Computed values

With harmonic transition-state theory on rev-vdW-DF2, we obtain for the reaction RhH(PF3)* → Rh(PF3)* + H* on Al/Rh-terminated RhAl(110) (remark: this method missed its lab check on barriers) a log10 k_fwd (s⁻¹) at 200 °C of 10.6, a log10 k_fwd (s⁻¹) at 300 °C of 11.1, a log10 k_fwd (s⁻¹) at 400 °C of 11.4 and a common logarithm of the rate constant of the back reaction in s⁻¹ per site, at 300 °C and unit coverages of 12.9.
Calculations on one triplet O2 molecule in amorphous hydrogenated silicon nitride (SiN:H) with 20 atomic percent hydrogen (simulation cell Si44N62H26) with r2SCAN on r2SCAN+rVV10 geometries (remark: not checked against measurements; the glass is a bond-switching model; the search can miss sites where the gas takes an electron or reacts; for the intact gas, which may also react with the glass; may be too low, as a cell with no path isn't counted; in some cells the gas is partly an ion, which semilocal DFT favours, or some of the gas's spin passes to the glass) yield a median percolation barrier for permeation through 4 glass cells, each measured from the free gas of 2.15 eV and a median diffusion activation energy ED (4 cells, maximum along the most favourable pathway through the glass, measured from the most stable site) of 1.84 eV.
With HSE06-D3(BJ)//r2SCAN+rVV10, we obtain for the etch step (*N)2SnF2 + HF(g) → (*N)SnF3···*NH (HF adding across the Sn-N back bond; once the site has reacted with 1 HF; Sn in place of the reacting Si atom; the site also has a dative bond to *NH2) on β-phase Si3N4 (0001) surface functionalized with NH2 at 6.0 groups/nm² and NH at 6.0 groups/nm² (A_cell = 1.50 nm²) a calculated initial thin-slab band gap including surface states of 4.42 eV, an energy of the highest occupied state of the initial slab, referenced to vacuum of -5.31 eV, a vacuum-referenced lowest unoccupied eigenvalue of the slab prior to the step of -0.89 eV, a calculated band gap of the thin slab at the transition state, including surface states of 4.58 eV and a calculated post-reaction thin-slab bandgap (products adsorbed, surface states included) of 4.61 eV.
With HSE06 on r2SCAN geometries, we obtain for a Ga atom (bonded to 4 O; 3.33 Å from the defect) at interstitial H (charge -1; as H on metal; nearest metals Zn at 1.6 Å, Ga at 1.8 Å, Ga at 2.7 Å, In at 3.1 Å and Ga at 3.3 Å) in amorphous InGaZnO4 (a-InGaZnO4) (remark: such values missed their lab check; a learned potential made the glass; usually not the lowest form at this charge) a ⁷¹Ga C_Q of 7.3 MHz.
With DD-PBE0 on HSE06 geometries, we obtain for a native oxygen interstitial in C-type Y2O3 (charge +1, spin 1/2, about C1 symmetry, nucleus: Y with 6 O at 2.16 to 2.32 Å, 2.29 Å from the atom with the most spin) (remark: the isotropic part lacks core polarization) an isotropic HFCC of ⁸⁹Y of 4.11 MHz and an A_dip(⁸⁹Y) (A∥ = A_iso + 2A_dip) of 0.12 MHz.
With r2SCAN+rVV10, we obtain for the band of the scissor of NH2 bonded to Al (4 modes per cell) at the reacting site after the step N-H* + HfCl4 → N-HfCl3* + HCl on AlN(10-10) with 1 ML NH2 atop surface Al and 1 ML H atop surface N (one per site) (0.9 nm² per periodic cell) (remark: noisy force constants; the product may have lower forms) an intensity-weighted harmonic frequency ΣI_iω_i/ΣI_i of 1582 1/cm and a harmonic wavenumber after deuteration (H → D) of 1166 1/cm.
With ωB97M-V//ωB97X-D3(BJ), we obtain for gaseous IrH2 (name: iridium dihydride) (remark: not checked against measurements) a vertical ionization potential of 8.82 eV, an adiabatic IP of 8.74 eV and a vertical electron affinity (VEA) of 0.72 eV.
With harmonic transition-state theory on RPBE//rev-vdW-DF2, we obtain for the splitting of surface-bound SiBr into adsorbed bromine and silicon atoms on W(110) (remark: the saddle is mainly another motion than the bond's breaking) a log10 k_fwd (s⁻¹) at 200 °C of 7.9, a log10 k_fwd (s⁻¹) at 300 °C of 8.6, a log10 k_fwd (s⁻¹) at 400 °C of 9.2 and a common logarithm of the rate constant of the back reaction in s⁻¹ per site, at 300 °C and unit coverages of 4.4.
Calculations on HfO2:Sr (Pca2₁, 3.12% cation-site substitution, 1.56% of O sites vacant for charge balance) (film constrained in plane to the (001) net of the polar phase, biaxially strained by +3%, own lowest-energy orientation, alloy modeled by one Hf31SrO63 SQS) with HSE06 on r2SCAN+rVV10 geometries (remark: not checked against measurements) yield a ΔE_HOMO relative to the polar Pca2_1 film, aligned at the anions of -0.14 eV and a CBM relative to the polar Pca21 film's CBM, anion-aligned of 0.09 eV.
Calculations on a pair made of oxygen on a lattice site and nitrogen on a lattice site in cubic diamond (C) (global-minimum configuration found for each charge state) with DFT (r2SCAN) yield a V_rel (q = +1, EF = VBM) of 2.1 Å3, a defect relaxation volume in charge state +1 at EF = E_CBM of 2.9 Å3, a dΔE_f/dε for (001) in-plane biaxial strain (positive in tension), q = +1, εF = 0 at the VBM of -104 meV/%, a dE_f/dε for uniaxial stress ∥ [110] (ε > 0 in tension, q = +1, EF = E_VBM, min. over orientations) of -161 meV/% and a maximum strain derivative of the defect formation energy over orientations, uniaxial tension along [110], charge state +1, Fermi level at the VBM of 58 meV/%.
Calculations on antipolar orthorhombic (Pbca) Hf0.5Zr0.5O2 with Mg on 3.12% of the cation sites and compensating vacancies on 1.56% of the O sites (clamped to the polar phase's (111) plane at -3% biaxial strain, in its own lowest orientation, one quasi-random Zr16Hf15MgO63 cell) with r2SCAN+rVV10 yield an effective coordination number (ECN) of Mg of 5.7, a mean bond length around Mg of 2.091 Å, an effective coordination number (ECN) of Hf of 6.7, a mean bond length around Hf of 2.107 Å, an effective coordination number (ECN) of Zr of 6.7 and a mean bond length around Zr of 2.127 Å.
Calculations on the gas-phase dissociative electron attachment e⁻ + MoO2Cl(NEt2) → MoO2Cl + NEt2⁻ with r2SCAN-D4//ωB97X-D3(BJ) (remark: not checked against measurements) yield a thermodynamic threshold energy at 0 K of 3.03 eV.